We ran r2SCAN+rVV10 on trigonal SnP2O6F2 [P-3, No. 147] and found that its hydrostatic pressure coefficient of the energy gap is 62.3 meV/GPa, its calculated change in band gap per unit volumetric strain is -1.70 eV, its calculated direct-gap volume deformation potential aV is -1.43 eV and its inverse volume compressibility is 27.2 GPa.
We ran r²SCAN on cubic TiUK2O6 [Fm-3m, No. 225] and found that its mean K Bader volume is 16.2 Å³, its mean U Bader volume is 13.9 Å³, its mean Ti Bader volume is 7.0 Å³ and its mean O Bader volume is 13.5 Å³.
When tetragonal InCuRh2B [P4/mmm, No. 123] is calculated with r²SCAN, the average interband ε₂ between 800 and 2500 nm is 15.
We ran r²SCAN on orthorhombic PtY2Ge3 [Fmmm, No. 69] and found that its ρλ product along the least favorable axis is 25.5 ×10⁻¹⁶ Ω m².
We ran r²SCAN on MgCd4O5 [I4/mmm] and found that its me* is 0.20 mₑ.
When BaCo2Ga3Al6 [P6/mmm] is calculated with r²SCAN, the ΔHf is -0.38 eV atom⁻¹.
When tetragonal Rh3Nb2Mg [P4/mmm, No. 123] is calculated with r²SCAN, the elastic constant C11 is 232 GPa, the elastic constant C12 is 137 GPa, the elastic constant C13 is 145 GPa, the elastic constant C33 is 245 GPa, the elastic constant C44 is 86.4 GPa and the elastic constant C66 is 56.2 GPa.
When Ca2CoPdO5 [Cmc21] is calculated with r2SCAN+U shifted to the HSE06 gap, the refractive index n (λ → ∞) is 2.56, the ε∞ is 6.55, the refractive index n (λ = 589 nm) is 3.00, the long-wavelength refractive-index anisotropy is 0.375, the optical anisotropy Δn (589 nm) is 0.915 and the absorption threshold for vertical transitions at α = 1 μm⁻¹ is 1.90 eV.
We ran r²SCAN on tetragonal Au4LaBa [I-4m2, No. 119] and found that its ρλ product along the least favorable axis is 23.3 ×10⁻¹⁶ Ω m².
When Li4FeO4 [P-1] is calculated with r2SCAN+U, the mean Li Bader volume is 3.1 Å³, the mean Fe Bader volume is 8.9 Å³ and the mean O Bader volume is 16.7 Å³.
When the 119Sn Mössbauer spectrum of Sc3Ir4Sn [R-3m] is calculated with r²SCAN, the Sn Mössbauer shift δ (w.r.t. CaSnO3 or SnO2) is 1.17 mm/s, the electric quadrupole splitting at the tin nucleus is -0.09 mm/s, the main component Vzz of the EFG tensor at Sn is 1.14 ×10²¹ V/m² and the η of the EFG at Sn is 0.00.
When monoclinic RhAg3Cl6 [P21/c, No. 14] is calculated with r2SCAN shifted to the HSE06 gap, the refractive index (589 nm, 60° from c) is 2.39, the refractive index for 589 nm light polarised at an angle of 26° to the a-axis is 2.45 and the refractive index for 589 nm light polarised parallel to the b-axis is 2.51.